{"formula": "Sb4Te5Se", "sg": "Cm, #8", "case": "(010)-oriented surface, slab thickness = 6.3 Å", "xc": "DFT (PBEsol)", "calculated energy gap [eV]": 0.00}
{"formula": "MoRu", "sg": "P-6m2", "case": "(11-20) surface, 8.2 Å film", "xc": "DFT (PBEsol)", "surface energy [J/m2]": 2.96}
{"formula": "PtTe", "sg": "R-3m", "case": "under -1% of biaxial strain in the (0001) plane", "xc": "DFT (PBEsol)", "density of states N(E) averaged over approximately EF ± 0.4 eV [states/eV per atom]": 0.476}
{"formula": "Au3CuSn4", "sg": "C2/m", "case": "(100) surface, 16.1 Å film", "xc": "PBE+D3", "E_vac − EF [eV]": 4.60}
{"formula": "Nb2WMoSe8", "sg": "Pmm2", "case": "neutral He interstitial, 24-atom cell", "xc": "r²SCAN+D3(BJ)", "largest displacement of a host atom [angstrom]": 0.132}
{"formula": "AlIn2GaAs4", "sg": "P-42m, #111", "xc": "PBEsol+D3(BJ)", "calculated energy gap [eV]": 0.43}
{"formula": "Al2NP", "sg": "R3m, #160", "case": "(11-20)-oriented surface, slab thickness = 3.5 Å", "xc": "DFT-LDA", "valence band maximum below the vacuum level [eV]": 5.92}
{"formula": "IrCo", "case": "(001) surface slab, approximately 9 Å thick, {311} in cubic notation, with ruthenium replacing the outermost iridium", "xc": "DFT (PBEsol)", "average nearest-neighbor distance [angstrom]": 2.459, "height difference Δz between the highest and lowest atoms [angstrom]": 7.159, "substituent–host nearest-neighbor distance in the film [angstrom]": 2.403}
{"formula": "CdZnSb3I", "sg": "Cc", "case": "(010) surface, 5.0 Å film", "xc": "DFT-LDA", "electron affinity χ [eV]": 3.69}
{"formula": "RuPt", "sg": "P-6m2", "case": "(11-20) surface, 5.5 Å film", "xc": "DFT (PBEsol)", "surface energy [J/m2]": 2.79}
{"formula": "BiSbTe3", "sg": "R3m", "case": "sheet, 2 layers", "xc": "r²SCAN+rVV10", "remark": "doubtful", "valence band maximum below the vacuum level [eV]": 5.00}
{"formula": "Hf3Zr2S10", "sg": "C2/m, #12", "xc": "vdW-DF-C09", "remark": "doubtful: it includes the strain energy of another functional's geometry", "formation energy per atom [eV per atom]": -1.85}
{"formula": "Sn2GeZnO4", "sg": "Pm, #6", "xc": "r²SCAN+rVV10", "me* [m0]": 0.55}
{"formula": "MgO2", "sg": "R-3m, #166", "case": "(11-20)-oriented surface, slab thickness = 6.3 Å", "xc": "DFT (PBE)", "electron affinity χ [eV]": 2.33}
{"formula": "3R-CuRhO2", "xc": "MACE-MPA-0+D3(BJ) (machine-learned potential)", "formation energy per atom [eV per atom]": -0.68}
{"formula": "BiSb7Te12", "sg": "R3m", "case": "sheet, 1 layer", "xc": "PBE+D3(BJ)", "energy of cleavage [J/m2]": 0.47}
{"formula": "Si6C5Ge", "sg": "P31m, #157", "case": "neutral Va_{C} (site 2 of 2), supercell size: 36 atoms, reference: pure elements", "xc": "PET-OMAD-S (machine-learned potential)", "formation energy [eV]": 2.70}
{"formula": "WPdSi", "sg": "Pnma", "case": "(010) surface, 5.5 Å film", "xc": "DFT (PBE)", "E_vac − EF [eV]": 4.59}
{"formula": "HgZn4Se2STe2", "sg": "R3m, #160", "xc": "PBE+D3", "remark": "doubtful: it includes the strain energy of another functional's geometry", "mixing energy relative to HgZn4Se3Te2 and HgZn4S3Te2 in the R3m structure [meV atom⁻¹]": 4.556}
{"formula": "Cu2InAl3", "sg": "Fmm2, #42", "case": "(110)-oriented surface, slab thickness = 8.8 Å", "xc": "PW91", "remark": "doubtful", "density of states N(E) averaged over approximately EF ± 0.2 eV [states/eV per atom]": 0.314}
{"formula": "fluorite-type PtAl2", "sg": "Fm-3m", "case": "(110) surface, 6.3 Å film", "xc": "DFT (PBE)", "E_vac − EF [eV]": 4.54}
{"formula": "Si7C", "sg": "P-4m2, #115", "xc": "DFT (PBEsol)", "lattice constant a [angstrom]": 3.642, "length of lattice vector c [angstrom]": 10.41}
{"formula": "CuPt-ordered Ga2AsSb", "sg": "R3m", "case": "(11-20) surface, 10.4 Å film", "xc": "DFT (PBE)", "remark": "doubtful: it includes the strain energy of another functional's geometry", "surface energy [J/m2]": 0.45}
{"formula": "Cd2TeSe", "sg": "Pmc21", "xc": "HSE06 hybrid DFT", "remark": "doubtful: it includes the strain energy of another functional's geometry", "mixing energy relative to CdTe and CdSe in the P63mc structure [meV atom⁻¹]": 9.954}